DFT results

| compound | symmetry | method | cell parameter a [Å] | lattice parameter c [Å] |
|---|---|---|---|---|
| CrInSrF6 | P-31c, no. 163 | PBE+U | 6.077 | 9.705 |